DFT results

Within LDA, an ultrathin sheet of O2 Pb1 Sn1 (+3.2% equibiaxial in-plane strain) is found to have a mean electron mass of 0.50 electron masses.
Within PBEsol, cubic BAs (+2.25% shear deformation between [110] and [001]) (remark: doubtful) is found to have a mean electron mass of 0.30 electron masses.
H6 Mg1 Tl2 Zn1 [No. 225] (under biaxial strain of +0.8% in the (110) plane) was studied in LDA, where its mean electron mass equals 0.25 electron masses.
Ge1 O6 Si2 [No. 21] (external pressure of 10 GPa) was studied in GLLB-SC, where its mean electron mass equals 0.61 electron masses.
Within PBEsol, Cd3 Mg4 S4 Se3 [No. 160] (under biaxial strain of -1.2% in the (11-20) plane) (remark: doubtful: the differences between the cells may be largely numerical noise or rounding) is found to have a mean electron mass of 0.17 electron masses.
Within rev-vdW-DF2, Ca2 La1 Na1 O12 Ti4 [No. 111] (under biaxial strain of -0.8% in the (100) plane) is found to have a mean electron mass of 0.66 electron masses.
Ge1 Mg2 O6 Si1 [No. 9] was studied in PBEsol, where its mean electron mass equals 0.43 electron masses.
Ge3 N8 Si3 [No. 146] was studied in PBE, where its mean electron mass equals 0.34 electron masses.
Br3 Cr1 In1 [No. 14] (under biaxial strain of -1.5% in the (001) plane) was studied in rev-vdW-DF2 (remark: doubtful: the gap is so narrow that the bands may be inverted), where its mean electron mass equals 1.15 electron masses.
Cl4 Cu1 Ga1 [No. 65] (external pressure of 2 GPa) was studied in PBEsol+D3 (remark: doubtful: the gap is so narrow that the bands may be inverted), where its mean electron mass equals 0.47 electron masses.
Mg2TiGeO6 [R3] (+0.8% uniaxial strain along [0001]) was studied in SCAN, where its mean electron mass equals 1.51 electron masses.
Within BLYP, t-ZrO2 (under biaxial strain of -1.2% in the (110) plane) is found to have a mean electron mass of 0.82 electron masses.